DFT results

| Formula | System | Functional | Remark | Result |
|---|---|---|---|---|
| atomic C adsorbed on Ru(10-11) | - | optB88-vdW//rev-vdW-DF2 | the same calculation in rev-vdW-DF2 missed its lab check | formation energy (against CH4(g) and H2(g)) 0.63 eV |
| CoCp(CO) adsorbed on Al/Co-terminated CoAl(110) | - | RPBE//rev-vdW-DF2 | the same calculation in rev-vdW-DF2 missed its lab check | formation energy (against Co(s), CH4(g), H2O(g) and H2(g)) 7.56 eV |
| SiCl* on Si/Ti-terminated Ti₅Si₃(0001) | - | RPBE//rev-vdW-DF2 | the same calculation in rev-vdW-DF2 missed its lab check; the program warned about an electronic state | formation energy (against SiH4(g), HCl(g) and H2(g)) -1.08 eV |
| one N atom replacing one O atom in amorphous In-Ga-Zn oxide (In:Ga:Zn atomic ratio 2:1:2) | at an O site originally bonded to Ga at 1.80 Å, Zn at 1.96 Å, In at 2.10 Å, Fermi level at the conduction band minimum, against ½N2 and ½O2 | HISS | a learned potential made the glass; not checked against measurements, and a related check on crystals missed; one site in one model | formation energy (charge +1) 6.54 eV; formation energy (charge -1) 4.08 eV |
| Ti(CH₃NCH₂)/TiSi(210) (Si termination, lattice parameters b < c < a) | - | rev-vdW-DF2 | this method missed its lab check | formation energy (against Ti(s), CH4(g), NH3(g) and H2(g)) 1.73 eV |
| CHCO adsorbed on the Rh(111) surface precovered with 6.0 × 10^14 O atoms/cm² | 1.01 nm² cell | rev-vdW-DF2 | this method missed its lab check on clean surfaces | formation energy (against CH4(g), H2O(g) and H2(g)) 2.97 eV; change in adsorption energy from the clean surface (positive if weaker) 0.53 eV |
| SiF₂N(CH₃)₂/NiSi(010) (Ni/Si-terminated, axis convention b < a < c) | - | optB88-vdW//rev-vdW-DF2 | the same calculation in rev-vdW-DF2 missed its lab check | formation energy (against CH4(g), NH3(g), SiH4(g), HF(g) and H2(g)) -2.85 eV |
| adsorbed MoO(NH₃)Cl on β-phase Mo₂N(001) with a mixed Mo–N termination | - | optB88-vdW//rev-vdW-DF2 | the same calculation in rev-vdW-DF2 missed its lab check | formation energy (against Mo(s), HCl(g), NH3(g), H2O(g) and H2(g)) -3.79 eV |
| V_O defect in the interface region of a-HfO₂ on a-In₃GaZn₂O₈ | 3.4 Å into the amorphous HfO2 from interface 1, at a site bonded to 3 Hf, Fermi level at the VBM of amorphous In3GaZn2O8, against O2 molecules | HISS | one site in one model; not converged with the cell's size; not checked against measurements | formation energy (charge +1) 2.71 eV |
| CH2CHCHC adsorbed on Si-terminated ZrSi2(021) (axes c < a < b) | - | optB88-vdW//rev-vdW-DF2 | the same calculation in rev-vdW-DF2 missed its lab check | formation energy (against CH4(g) and H2(g)) 3.75 eV |
| amorphous indium zinc oxide (In:Zn = 1:2 in atomic ratio) with interstitial fluorine | at a site where it rests at charge -1 as a fluoride ion, with F bonded to Zn at 2.19 Å, In at 2.29 Å, Zn at 2.37 Å, In at 2.50 Å, In at 2.56 Å, Fermi level at the conduction band minimum, against ½F2 | HSE06 | a learned potential made the glass; not checked against measurements; one site in one model | formation energy (charge -1) -2.86 eV |
| Si vacancy near the interface of HfO2/SiO2 on Si0.75Ge0.25(001) strained to Si | 7.3 Å into the Si0.75Ge0.25 from interface 1, the upper (001) face of Si0.75Ge0.25 against SiO2, at a site bonded to 2 Ge + 2 Si, Fermi level at the VBM of Si0.75Ge0.25, against Si | r2SCAN | one site in one model; a charge may be bound only by the small cell; an unsure charge correction; not checked against measurements | formation energy (charge -4) 2.49 eV |
| CH₃N(CH)CH₃* on Al/Ni-terminated NiAl(110) | - | RPBE//rev-vdW-DF2 | the same calculation in rev-vdW-DF2 missed its lab check | formation energy (against CH4(g), NH3(g) and H2(g)) 4.48 eV |
| N on O's site in amorphous InGaZnO4 (cooled at 270 K/ps) | at an O site originally bonded to Zn at 1.93 Å, In at 2.06 Å, In at 2.13 Å, Fermi level at the conduction band minimum, against ½N2 and ½O2 | r2SCAN | a learned potential made the glass; not checked against measurements, and a related check on crystals missed; a single hole may be bound too weakly; one site in one model | formation energy (charge 0) 4.58 eV |
| Si on C's site near the interface of SiO2 on the polar faces of 4H-SiC | 6.4 Å into the 4H-SiC from interface 1, the Si face, (0001), of 4H-SiC against SiO2, at a site bonded to 4 Si, Fermi level at the VBM of 4H-SiC, against Si and graphite | HSE06 | one site in one model; not checked against measurements | formation energy (charge +2) 4.01 eV; formation energy (charge +1) 3.75 eV; formation energy (charge 0) 4.05 eV |
| interstitial Cl in amorphous In-Ga-Zn oxide (In:Ga:Zn = 3:2:1) | mean over sites, Fermi level at the conduction band minimum, against ½Cl2 | HSE06 | a learned potential made the glass; not checked against measurements | formation energy (charge -1) -0.34 eV |